α-cristobalite SiO2(101) with 4.9 single silanols per nm², N atom (in C4H14N3Zr; bonded to 2 C and Zr; one of 2 alike) of the adsorbed product of the step O-Zr(NMe2)3* + NH3 → O-Zr(NH2)(NMe2)2* + HNMe2 (earlier: Zr(NMe2)4 binds at O-H and loses NMe2 as HNMe2), coverage 0.61 per nm²; r²SCAN ΔSCF on r²SCAN+rVV10 geometries (remark: its lab check passed, but had no case like this; the product may have lower forms); N 1s binding energy (referenced to the vacuum level of the adsorbate-free surface, calibrated to one measured line) 403.02 eV
amorphous Si3N4 with 4.3 NH2 and 4.3 NH per nm², surface N atom (bonded to H and Si, and to Si of the adsorbate; 0.2 Å below the adsorbate-free surface's top heavy atom) beside reacted SiF4 (split into F3Si (on N) and F (on Si)), coverage 0.86 per nm²; PBEsol ΔSCF on r²SCAN+rVV10 geometries (remark: its lab check passed, but had no case like this; one small patch, and a learned potential made the glass; the surface is metastable, as it has a lower form; other products may be lower); N 1s binding energy (referenced to the vacuum level of the adsorbate-free surface, calibrated to one measured line) 402.33 eV; binding energy offset of the nitrogen 1s photoemission peak from the substrate's own peak 1.16 eV